DFT results

* In3PSb2 [I4/mmm]: revPBE (remark: doubtful: it includes the strain energy of another functional's geometry) formation energy 0.08 eV atom⁻¹
* Mg3Sn [Pm-3m]: DFT-PBE formation energy -0.14 eV atom⁻¹